a single adsorbed ruthenium atom on (111)-oriented iridium strained 3% in biaxial tension was studied in r2SCAN+rVV10 (remark: functionals disagree on its spin), where its minimum adatom–Ir distance at the TS of the lowest-barrier hop equals 2.38 Å, its elevation above the unadsorbed surface's outermost atom at the activated state of the easiest hop equals 1.80 Å, its QTAIM (Bader) charge at the saddle point of the lowest-barrier hop equals 0.33 e and its unsigned Hirshfeld spin moment of the adatom in the transition state for the easiest hop equals 2.34 Bohr magnetons.